formula; symmetry; system; method; result
murdochite-type Ni6MnO8; Fm-3m, no. 225; transition: Curie; r2SCAN+U linear response; Curie-Weiss temperature by linear response -304 K
LaIr2O6; P-31m, no. 162; -; r2SCAN linear response; "Curie-Weiss temperature by linear response 724 K; magnon speed by linear response 15.8 km/s; mean-field Néel temperature by linear response 775 K"